Calculated properties

Formula & System & Theory & Remark & Result \\
\hline
model SiOCH: methylated a-SiO2, 2.8 Si-CH3 nm⁻², 1.4 OH nm⁻² & reaction O-[C6H15Si]* + Ru(EtCp)2 → O-Ru(EtCp)* + [C6H15Si]EtCp (Ru(EtCp)2 = bis(ethylcyclopentadienyl)ruthenium) at a full inhibitor layer of (tert-butyl)(dimethylamino)dimethylsilane (bound by SiMe2(tBu)(NMe2) + H* → SiC6H15* + C2H7N; 0.7 per nm²), lateral cell area 1.45 nm², under 10 Pa of gas & transition-state theory on ωB97M-V//r2SCAN+rVV10 & not checked against measurements; a structure isn't fully relaxed; from a constrained structure, not a true saddle; one patch of a glass that a learned potential made; the slab may have a lower form; with estimated vibrations & log10(k/s⁻¹) from the adsorbed state at 250 °C -18.7 \\
a-Al2O3 with an OH site density of 7.2 sites/nm² & reaction AsH3 → AsH2* + H*, lateral cell area 1.11 nm², under 10 Pa of gas & transition-state theory on ωB97M-V//r2SCAN+rVV10 & r2SCAN+rVV10 missed its lab check on sticking probabilities; one patch of a glass that a learned potential made; the slab has a lower form; with estimated vibrations & log10(k/s⁻¹) from the adsorbed state at 250 °C -7.5 \\
a-Si3N4 slab terminated by NH2 (4.3 nm⁻²) and NH (4.3 nm⁻²) & reaction N-H* + HfCl4 → N-HfCl3* + HCl at a full inhibitor layer of 1,2-ethanedithiol (bound by ethanedithiol + NH2* → C2H5S2* + NH3; 3.4 per nm²), less one molecule per cell,, lateral cell area 1.16 nm², under 10 Pa of gas & transition-state theory on ωB97M-V//r2SCAN+rVV10 & not checked against measurements; a lower path may exist; an unconfirmed saddle; its edge-sharing tetrahedra may be unusually reactive; one patch of a glass that a learned potential made; the reference layer relaxed to a lower form; the slab has a lower form; with estimated vibrations & log10(k/s⁻¹) from the adsorbed state at 250 °C -4.8 \\
bare tungsten(110) & reaction MoCl5 → MoCl5* (between the inhibitors) at a full inhibitor layer of 1-hexene (bound by BuCHCH2 → C6H11* + ½ H2; 3.4 per nm²), lateral cell area 1.48 nm², under 10 Pa of gas & transition-state theory on rev-vdW-DF2//r2SCAN+rVV10 & not checked against measurements; from a constrained structure, not a true saddle; the adsorbed precursor is ionized, so this holds only at about one per cell; the inhibitors move aside, over an unknown barrier; the top may be a constrained point on the way into the layer; with estimated vibrations & log10(k/s⁻¹) from the adsorbed state at 400 °C 5.5 \\
a-HfO2 with an OH site density of 6.7 sites/nm² & reaction MoO2Cl2 → MoO2Cl* + Cl* at a full inhibitor layer of acetylacetone (enol) (bound by Hacac + OH* → C5H7O2* + H2O; 3.3 per nm²), less one molecule per cell,, lateral cell area 1.19 nm², under 10 Pa of gas & transition-state theory on ωB97M-V//r2SCAN+rVV10 & not checked against measurements; from a constrained structure, not a true saddle; one patch of a glass that a learned potential made; the top may be a constrained point on the way into the layer; with estimated vibrations & log10(k/s⁻¹) from the adsorbed state at 400 °C 2.4 \\
bare ruthenium(0001) & reaction Ru(PhEt)(Et-chd) → Ru(PhEt)* + Et-chd* (Ru(PhEt)(Et-chd) = (1-ethyl-1,4-cyclohexadiene)(ethylbenzene)ruthenium) at a full inhibitor layer of butanal (bound by butanal → C4H7O* + ½ H2; 3.8 per nm²), less one molecule per cell,, lateral cell area 1.57 nm², under 10 Pa of gas & transition-state theory on optB88-vdW//r2SCAN+rVV10 & not checked against measurements; from a constrained structure, not a true saddle; the inhibitors move aside, over an unknown barrier; with estimated vibrations & log10(k/s⁻¹) from the adsorbed state at 250 °C -2.7 \\
clean TiN (100) facet & reaction [C6H3N3]H* + RuO4 → [C6H3N3]ORuO2(OH)* at a full inhibitor layer of benzotriazole (bound by benzotriazole → C6H4N3* + ½ H2; 5.0 per nm²), less one molecule per cell,, lateral cell area 1.78 nm², under 10 Pa of gas & transition-state theory on rev-vdW-DF2//r2SCAN+rVV10 & not checked against measurements; the adsorbed precursor is ionized, so this holds only at about one per cell; with estimated vibrations & log10(k/s⁻¹) from the adsorbed state at 250 °C 3.3 \\